First-principles data

Within r2SCAN, MgTi₂FeIr₂Ga₂ in P4̄m2 is found to have a mean density of states in a window of roughly ±0.4 eV centred on EF of 0.532 states/eV per atom, a near-EF spin polarization of 2.08 % and a highest spin magnetic moment among all atomic sites of 2.093 μ_B.
Cd substituting for Mg (site 3 of 3) in Ba2Mg4Sn3Ge in C222 (1 in 12) was studied in SOGGA11, where its mean density of states in a window of roughly ±0.4 eV centred on EF equals 0.292 states/eV per atom.